## HfSiO4 (hafnium silicate) (space group I41/amd), fluorine–vacancy complex (F_O–V_O), charge -2, spin 1/2, about Cs symmetry, nucleus: F with 2 Hf at 2.06 to 2.23 Å, part of the defect, 4.36 Å from the atom with the most spin
r2SCAN on HSE06 geometries results
remark: in a test radical the isotropic part was over 25% off the all-electron value
¹⁹F isotropic hyperfine interaction A_iso: -35.6 MHz
anisotropic ¹⁹F hyperfine constant b (A∥ = a + 2b): -3.01 MHz